First-principles data

reactant complex of the gas-phase protonolysis Cu(acac)2 + (CH3)2NNH2 → Cu(CH3N(CH3)NH)(acac) + Hacac, doublet; Hacac: acetylacetone (enol), acac: acetylacetonate
functional: ωB97X-D3(BJ)
scissile Cu–O bond distance: 1.95 angstrom
MBO of the Cu–O bond that breaks in the reaction: 1.07
scissile H–N bond distance: 1.02 angstrom
MBO of the H–N bond that breaks in the reaction: 0.99
r_Cu–N (bond formed during the reaction): 2.37 angstrom
copper-nitrogen bond order from Mayer analysis for the bond that the reaction forms: 0.15